First-principles data

* 3C-C layer (6 µm, 5e16 cm⁻³ doping): VASP (PBE) breakdown voltage 425 V, electrons' drift velocity at breakdown 1.60 10⁷ cm/s, holes' ionisation threshold 6.28 eV
* ZB-AlGaN2 of thickness 10 µm with 1 × 10¹⁶ dopants per cm³: Quantum ESPRESSO (PBE) breakdown voltage 1430 V, log10 of the tunnelling current at breakdown -6.44 A/cm², field at which electrons ionise 10⁴ times per cm 3.22 MV/cm, electrons' drift velocity at breakdown 1.05 10⁷ cm/s, holes' ionisation threshold 3.75 eV